Crystal & Space group & System & Theory & Remark & Result \\
\hline
bare silicon (111) in the adatom and rest-atom (2×2) reconstruction & - & C atom (in C5H7O2; bonded to H and 2 C) of reacted acetylacetone (enol) (split into C5H7O2 (on Si) and H (on Si)), θ = 0.65 nm⁻² & r²SCAN on r²SCAN+rVV10 geometries & the real surface's full reconstruction is left out; other products may be lower; less sure, as electrons probably drifted into a level that the hole pulls down & Bader charge of C with the core hole (hole charge included) -1.27 e; increase in the adsorbate's Bader electron population with the core hole (an overestimate of the charge transfer) 0.56 \\
fcc-Ir bicrystal with interstitial C at the asymmetric Σ27 (1 -4 1)/(-11 -4 5) interface, 35.4° misorientation & - & MLFF-screened site, rank 47 out of 148 counting from the most stable, areal solute concentration 1.06 atoms/nm² & r²SCAN & not checked against measurements & segregation energy relative to the most stable bulk Ir site (negative = bound) -1.27 eV \\
NbH2F3 + SiH4 → NbH3F2 + SiH3F (gas-phase ligand exchange) & - & - & PW6B95-D3(BJ)//ωB97X-D3(BJ) & not checked against measurements & ΔH‡(298 K) relative to separated reactants on the singlet surface 30.9 kJ mol⁻¹ \\
non-crystalline Ga-Zn oxide of metal composition Ga:Zn = 1:1 & - & Ga atom (with a share of the trapped electrons; neighbours O at 1.87, 1.89 and 2.07 Å; nearest metal Ga at 2.54 Å; 4.54 Å from the defect) at interstitial H (charge -1; as a hydroxyl; nearest metals Ga at 2.4 Å, Ga at 2.6 Å, Zn at 2.7 Å, Ga at 2.8 Å and Ga at 2.8 Å) & r²SCAN & not checked against measurements; a learned potential made the glass; metals trap two of the electrons; without the cell's charged background, about 0.2 eV higher per unit of positive charge; with the core hole its sign may differ & initial-state Ga 1s core-level shift (CLS) from the mean Ga binding energy in the defect-free film 0.07 eV; initial-state gallium 1s core-electron binding energy minus that of the same atom without the defect -0.27 eV \\
hexafluoroacetylacetone (enol) adsorbed on bare β-Si3N4(0001) & - & molecular adsorbate, areal density 0.67 nm⁻² & rev-vdW-DF2//r²SCAN+rVV10 & not checked against measurements; the surface is metastable, as it has a lower form; at best metastable, as a reacted form is lower in r2SCAN+rVV10 & adsorbate binding energy Eb (more negative = stronger binding) -5.33 eV \\
cubic Y2O3 & Ia-3 & Ni on Y's site, charge 0, spin 1/2, on the Y site with 6 O at a mean 2.28 Å, about Ci symmetry, nucleus: Ni with 4 O at 2.00 Å, part of the defect and with the most spin & HSE06 & transition-metal guests' couplings missed their lab check; much of the isotropic part may be the PAW potential's error; the orbital term is left out, and may be large & Fermi contact term for ⁶¹Ni 6.85 MHz \\
hydroxylated (-111) surface of monoclinic HfO2 with 2.3 terminal and 2.3 bridging OH groups per nm² & - & surface Hf atom (bonded to 6 O, and to F of the adsorbate; 1.5 Å below the adsorbate-free surface's top heavy atom) beside reacted SiMe3F (split into C3H9Si (on O) and F (on Hf)), θ = 0.76 nm⁻² & HSE06 ΔSCF on r²SCAN+rVV10 geometries & its lab check passed, but had no case like this; other products may be lower; less sure for a transition metal in a compound & EB(Hf 4f7/2) − EB(substrate Hf 4f7/2) 0.13 eV \\
initially bare 4H-SiC(11-20), after adsorbing 7.5 I per nm² & - & 1.07 nm² cell & r²SCAN+rVV10 & - & back bonds broken per computational cell 0 \\
bare (0001)-oriented Ru & - & band of the antisymmetric C-H stretch of CH3 bonded to C (2 modes per cell) at the reacting site before the step Et* → CH2=CH2* + H* (earlier: Et is adsorbed alone), 1.0 nm² surface cell & r²SCAN+rVV10 & such values missed their lab check in r2SCAN+rVV10 & mean harmonic wavenumber weighted by IR intensity 3073 cm-1; anharmonic vibrational frequency in the Morse approximation 2942 cm-1; harmonic wavenumber with deuterium substituted for hydrogen 2273 cm-1 \\
bare RuAl(110) surface & - & ordered monolayer of the phosphonic acid C10H6F17O3P (R-PO(OH)2 → RPO3H* + ½ H2, R = 1H,1H,2H,2H-perfluorodecyl), 2.28 molecules per square nanometre, with 2 in the computational cell & rev-vdW-DF2 & this kind of calculation missed its lab check; r2SCAN+rVV10's magnetism here may be an artefact; such changes were mostly too negative & Φ_coated − Φ_uncoated -1.36 eV \\
vacant O site near the boundary between HfO2/SiO2 and a Si0.75Ge0.25(001) layer constrained to the in-plane Si lattice constant & - & 0.3 Å into the Si0.75Ge0.25 from interface 1, the upper (001) face of Si0.75Ge0.25 against SiO2, total charge 0, reaction: Si-Si + H2 → Si-H + H-Si & RPBE + transition-state theory with a kT/h prefactor & one path at one site in one model; not checked against measurements & lg(kf/s⁻¹), ZPE-corrected, at 125 °C -17.3; lg(kf/s⁻¹), ZPE-corrected, at 400 °C -4.7; log10 kr (s⁻¹, ZPE-corrected, T = 125 °C) -4.5; log10 kr (s⁻¹, ZPE-corrected, T = 400 °C) 2.9 \\
α-cristobalite SiO2(101) with 4.9 single silanols per nm² & - & band of the antisymmetric deformation of CH3 bonded to C (2 modes per cell) at the reacting site after the step Hf-O-H* + ZnEt2 → Hf-O-ZnEt* + C2H6 (earlier: HfCl4 binds at O-H and loses Cl as HCl, then H2O replaces the grafted group's Cl with OH, releasing HCl (three times)), 1.6 nm² cell & PBEsol & such values missed their lab check in r2SCAN+rVV10; another conformer than in r2SCAN+rVV10; the product may have lower forms & mean harmonic wavenumber weighted by IR intensity 1426 cm-1 \\
a-In–Ga–Zn–O with cation ratio In:Ga:Zn = 2:1:3 & - & O atom (bonded to 1 In and 3 Zn; 2.00 Å from the defect) at interstitial H (charge +1; as a hydroxyl; nearest metals In at 2.5 Å, Zn at 2.6 Å, In at 2.6 Å, Zn at 2.7 Å and Zn at 2.8 Å) & HSE06 on r²SCAN geometries & such values missed their lab check; a learned potential made the glass & ¹⁷O C_Q 2.59 MHz \\
a-In–Ga–Zn–O with cation ratio In:Ga:Zn = 4:1:1 & - & In atom (bonded to 6 O; 2.75 Å from the defect) at an O vacancy (charge +2; the missing O was bonded to 3 In; nearest metals In at 2.3 Å, In at 2.5 Å, In at 2.8 Å, In at 3.0 Å and In at 3.1 Å) & r²SCAN & not checked against measurements; a learned potential made the glass; without the cell's charged background, about 0.2 eV higher per unit of positive charge; with the core hole its sign may differ & initial-state In 1s core-level shift (CLS) from the mean In binding energy in the defect-free film 0.49 eV; initial-state indium 1s core-electron binding energy minus that of the same atom without the defect 0.47 eV \\
unbroken Al-O bond near the Al2O3-on-4H-SiC(0001) interface & - & 1.3 Å into the amorphous Al2O3 from interface 1, the Si face, (0001), of 4H-SiC against Al2O3, total charge 0, reaction: among the atoms of Al-O + HF, a step that breaks O-H and forms O-H & RPBE & one path at one site in one model; not checked against measurements & energy change of the reaction (products minus reactants) 0.37 eV \\
aluminium nitride & - & vacancy on the N sublattice neighboring Y on the Al site, charge -2, spin 1/2, about Cs symmetry, nucleus: N with 4 Al at 1.84 to 1.97 Å, 3.73 Å from the atom with the most spin, mean of 2 alike & HSE06 & - & isotropic hyperfine parameter A_iso of ¹⁴N 2.92 MHz; dipolar hyperfine coupling T of ¹⁴N (A∥ = A_iso + 2T) 0.58 MHz; CQ(¹⁴N) -0.28 MHz; ηQ 0.40; spin-up minus spin-down electron count in the atom's Voronoi cell 0.008 electrons; net s-electron spin within the atom's projector augmented-wave sphere 0.001 electrons \\
ordered In0.25Al0.75P & P-43m, no. 215 & C on the In site, ordered phase of the alloy & r²SCAN with HSE06 band edges & this method missed its lab check & highest stable charge q 1 e; lower end of the stable charge-state range -1 e \\
the gas-phase reaction Si(CH3)2(N(CH3)2)2 + Si(OH)3(Si(OH)3) → Si(CH3)2(N(CH3)2)(Si(OH)3) + Si(OH)3(N(CH3)2) & - & second reactant: a molecular model of an oxygen vacancy, which is an Si-Si bond; surface modeled: silica & ωB97X-D3(BJ) & - & Si-Si distance (new bond in the first product) 2.33 Å; Si-Si Mayer bond order (new bond in the first product) 0.89; Hirshfeld (stockholder) charge on the silicon atom at the site of reaction in the first product 0.31 e; Si-N bond length in the second product (bond formed by the reaction) 1.70 Å; Mayer bond order of the second product's new silicon–nitrogen bond 1.18; net charge on Si in the second product from Hirshfeld population analysis 0.54 e \\
Zn-alloyed SrZrO3 perovskite with 1 Zn on the Sr sublattice per 8 formula units & - & stress-free, space group Pm, pseudocubic axes a ≤ b ≤ c & PBEsol & not checked against measurements & cell parameter a 4.067 Å; b-axis length 4.076 Å; unit-cell dimension c 4.084 Å; cell volume per formula unit 67.68 Å³; ⟨B–X–B⟩ angle (B = octahedral cation, X = bridging anion) 152.6 °; largest absolute difference between a cell angle and 90° 1.2 ° \\
the reactant complex of the gas-phase protolysis TiI4 + CH3C(O)OH → Ti(CH3C(O)O)I3 + HI & - & singlet & ωB97X-D3(BJ) & - & Ti-I internuclear distance for the bond broken in going from reactants to products 2.60 Å; Mayer bond order of the Ti–I bond broken in the reaction 1.04; H-O internuclear distance for the bond broken in going from reactants to products 0.99 Å; Mayer bond order of the H–O bond broken in the reaction 0.87; separation of the titanium and oxygen atoms between which the reaction forms a bond 2.10 Å; Ti–O Mayer BO (bond made in the reaction) 0.32 \\
amorphous In-Zn oxide (In:Zn = 2:1) & - & In atom (with a share of the trapped electrons; neighbours O at 2.21, 2.22, 2.25 and 2.36 Å; nearest metal Zn at 2.72 Å; 1.84 Å from the defect) at an O vacancy with one H 3.8 Å away (charge -1; as H on metal; the missing O was bonded to 3 In and 1 Zn; the metals nearest to the vacant site are Zn at 1.8 Å, In at 1.8 Å, In at 2.2 Å, Zn at 2.9 Å and In at 3.2 Å) & LAK on r²SCAN geometries & such values missed their lab check, which had only other elements; a learned potential made the glass; it may ionize in a larger cell; metals trap two of the electrons, and in HSE06 such forms are almost never as stable as charge +1 & quadrupole coupling constant C_Q of ¹¹⁵In -329 MHz; asymmetry parameter η of the electric field gradient tensor 0.81 \\
amorphous In-Ga-Zn oxide (In:Ga:Zn = 1:3:6) & - & Zn atom (with a share of the trapped electrons; neighbours O at 1.97, 2.03 and 2.12 Å; nearest metal Zn at 2.53 Å; 1.76 Å from the defect) at an O vacancy holding one H (charge -1; as H on metal; the missing O was bonded to 1 In, 1 Ga and 2 Zn; nearest metals Zn at 1.6 Å, Zn at 1.8 Å, Ga at 2.2 Å, In at 2.3 Å and Zn at 2.6 Å) & r²SCAN & not checked against measurements; a learned potential made the glass; it may ionize in a larger cell; metals trap two of the electrons, and in HSE06 such forms are almost never as stable as charge +1; without the cell's charged background, about 0.2 eV higher per unit of positive charge; with the core hole its sign may differ & initial-state Zn 1s core-level shift (CLS) from the mean Zn binding energy in the defect-free film 0.45 eV; initial-state zinc 1s core-electron binding energy minus that of the same atom without the defect 0.29 eV \\
Hf0.5Zr0.5O2, tetragonal, S.G. P42/nmc, cation sites 3.12% Si and 3.12% Ce & - & relaxed lattice parameters and positions (zero stress), one Hf15Zr15SiCeO64 SQS, no configurational averaging & r²SCAN+rVV10 & not checked against measurements; the tetragonal cell is distorted, and is tetragonal only on average & shortest axis of the pseudocubic unit cell 5.075 Å; second-longest pseudocubic lattice parameter 5.075 Å; longest pseudocubic axis 5.216 Å \\
Si2N2O & Cmc21 & C on N's site next to C on N's site, charge -1, spin 1/2, about C1 symmetry, nucleus: Si with 1 O at 1.63 Å, 2 N at 1.73 to 1.74 Å and 1 C at 1.78 Å, 1.78 Å from the atom with the most spin & PBEsol on HSE06 geometries & the isotropic part lacks core polarization & isotropic HFCC of ²⁹Si 21.2 MHz; ²⁹Si dipolar hyperfine coupling T (A∥ = a_iso + 2T) -1.35 MHz \\
non-crystalline Ga-Zn oxide of metal composition Ga:Zn = 2:1 & - & Ga atom (bonded to 4 O; 3.18 Å from the defect) at an O vacancy holding two H (charge +2; as one H on metal and a hydroxyl; the missing O was bonded to 2 Ga and 1 Zn; nearest metals Ga at 1.8 Å, Ga at 1.9 Å, Zn at 3.2 Å, Ga at 3.4 Å and Ga at 3.5 Å) & r²SCAN & not checked against measurements; a learned potential made the glass; without the cell's charged background, about 0.2 eV higher per unit of positive charge; with the core hole its sign may differ & initial-state Ga 1s core-level shift (CLS) from the mean Ga binding energy in the defect-free film -0.07 eV; initial-state gallium 1s core-electron binding energy minus that of the same atom without the defect 0.10 eV \\
beta-Ga2O3 & C2/m & S on O's site next to Zn on Ga's site, charge 0, spin 1/2, on the Ga site with 4 O at a mean 1.84 Å and the O site with 3 Ga at a mean 1.91 Å, about Cs symmetry, nucleus: O with 2 Ga at 1.81 to 1.87 Å and 1 Zn at 1.87 Å, 3.02 Å from the atom with the most spin, mean of 2 alike & HSE06 & this charge is never the stable one & ¹⁷O hyperfine coupling (Axx + Ayy + Azz)/3 -8.79 MHz; axial component of the ¹⁷O hyperfine tensor, (A∥ − A_iso)/2 -6.50 MHz; quadrupolar coupling constant χ of oxygen-17 5.93 MHz; ηQ 0.47; spin-up minus spin-down electron count in the atom's Voronoi cell 0.036 electrons; net s-electron spin within the atom's projector augmented-wave sphere 0.001 electrons \\
gallium-doped ZrO2, antipolar orthorhombic phase (Pbca), 6.25% of cation sites doped, 1.56% of oxygen sites vacant as compensation & - & Zr30Ga2O63 SQS supercell, one configuration, matched to the polar phase's (001) plane at +1% biaxial strain, own lowest-energy orientation & HSE06 on r²SCAN+rVV10 geometries & not checked against measurements & total energy relative to the ferroelectric orthorhombic (Pca2_1) film 13.2 meV per formula unit \\
V_O + N near the interface of a-HfO2 on a-SiO2 & - & at a depth of 1.2 Å in amorphous HfO2 from interface 1 & TASK & one site in one model; a metastable level in HSE06; includes a wider rearrangement of the stack; the same calculation in HSE06 missed its lab check & +2/+1 CTL referenced to the VBM of amorphous HfO2 1.92 eV; +1/0 CTL referenced to the VBM of amorphous HfO2 1.00 eV \\
monoclinic ZrO2 & P21/c & Cl on O's site next to Nb on Zr's site, charge -1, spin 1/2, on the O site with 3 Zr at a mean 2.09 Å, about C1 symmetry, nucleus: Nb with 6 O at 2.12 to 2.34 Å and 1 Cl at 2.39 Å, part of the defect and with the most spin & HSE06 & not checked against measurements & ⁹³Nb quadrupolar coupling constant (CQ) 39.3 MHz; ηQ 0.66 \\
C on O's site near the interface of amorphous HfO2 on amorphous In3GaZn2O8 & - & 0.5 Å into the amorphous In3GaZn2O8 from interface 1 & TASK & one site in one model; shallow levels aren't counted; the defect moves or rebonds away from this site; includes a wider rearrangement of the stack & equilibrium trap charge state with EF at Ev of a-In3GaZn2O8 6 e; charge state of lowest formation energy at the conduction band minimum of amorphous In3GaZn2O8 -2 e \\
InGaZnO4 & P2/m & Al on Ga's site next to interstitial O, with its cations ordered, net spin 1 μB at charge -1 and 0 μB at charge -2, in a metastable form at charge -2 & HSE06 & one charge is never the lowest (negative U); the pair isn't bound at some charges; one vibration describes it poorly; from an extrapolated curve; such barriers missed their lab check, and real ones can be far lower & classical hole capture barrier at charge -2 from the configuration coordinate diagram 0.67 eV \\
fivefold site on the (01-12) surface of GaF3 & - & ligand transfer F* + SiCl4 → Cl* + SiFCl3, which hands Cl to a top Ga atom (originally bonded to 5 F; already with 1 Cl in place of as many F), 2.01 nm² supercell & HSE06-D3(BJ)//r²SCAN+rVV10 & not checked against measurements; other bonds change too; the ligand ends on another atom & ΔEr from isolated reactants to desorbed products -0.96 eV; ΔE_des of the gaseous product 0.14 eV \\